Crystal & Case & Functional & Remark & Transition level above valence band of orthorhombic HfO2 (+1/0) [eV] & Transition level above valence band of orthorhombic HfO2 (0/-1) [eV] \\
\hline
an O vacancy with added Cl near the interface of orthorhombic HfO2(100) on amorphous SiO2 & 0.7 Å into the orthorhombic HfO2 from interface 1 & HISS & one site in one model; a metastable level in HSE06; the same calculation in HSE06 missed its lab check & 6.37 & 6.19 \\